Simulation summary

Calculations on Ru2Al3 in I4/mmm (-1.5% axial strain in the [100] direction) with PBEsol+DMFT yield a maximum PM-phase persistent d-shell moment of 0.050 μB, a max. d-shell μ_inst of 1.360 μB and a mass enhancement m*/m of 1.080.